DFT results

At the r²SCAN level, a neutral Ba vacancy in Ba6Ga5O (R-3c) (24-atom cell, from the pure elements) shows a defect formation energy of 1.2 eV.
According to vdW-DF3-opt2, the neutral hydrogen interstitial in Ca2InPd (P4/mmm, No. 123) (32-atom cell, from the pure elements) (remark: doubtful: it includes the strain energy of another functional's geometry) has a defect formation energy of -0.4 eV.
At the HSE level, the neutral boron interstitial in Ca4Cu (P-1, No. 2) (30-atom cell, Cu-rich) (remark: doubtful: it includes the strain energy of another functional's geometry) shows a defect formation energy of 1.2 eV.
According to HSE, a neutral tellurium-site vacancy (site 3 of 4) in Pb6SSeTe4 (P1, No. 1) (36-atom cell, from the pure elements) (remark: doubtful: it includes the strain energy of another functional's geometry) has a defect formation energy of 2.1 eV.